DFT results

* monoclinic SrVSbO$_{6}$ [Cm]: MS2 energy of formation -2.30 eV/atom
* tetragonal CoPdP [P4/nmm]: MACE-MPA-0 (machine-learned potential) energy of formation -0.60 eV/atom
* monoclinic Ba$_{2}$Sc$_{2}$Au$_{2}$Te$_{5}$Se [Pm]: HSE energy of formation -1.37 eV/atom
* tetragonal Hf$_{2}$CoNi$_{3}$Si$_{4}$ [P$\bar{4}$m2]: MS-PBEl (remark: doubtful: it includes the strain energy of another functional's geometry) energy of formation -0.71 eV/atom
* monoclinic SrIn$_{2}$I$_{4}$ [C2/m]: HSE energy of formation -1.17 eV/atom
* trigonal Sr$_{2}$Ag$_{6}$In [P$\bar{3}$m1]: GGA-PBEsol energy of formation -0.21 eV/atom
* orthorhombic CaSnZn$_{2}$O$_{4}$ [Pmm2]: SOGGA energy of formation -1.65 eV/atom
* Mg6SSe5 [C2/m]: SCAN (remark: doubtful: it includes the strain energy of another functional's geometry) energy of formation -1.47 eV/atom
* orthorhombic In$_{3}$GaAs$_{2}$Sb$_{2}$ [Fmm2]: GGA-PBEsol energy of formation -0.13 eV/atom
* HgB2C8N8 [P-3m1], sheet, 1 layer: DFT-LDA energy of formation 0.45 eV/atom
* monoclinic WMo$_{4}$S$_{10}$ [Cm]: BEEF-vdW (remark: doubtful: it includes the strain energy of another functional's geometry) energy of formation -0.88 eV/atom
* tetragonal Ni$_{6}$SiS$_{2}$ [I4mm]: GGA-PBEsol energy of formation -0.46 eV/atom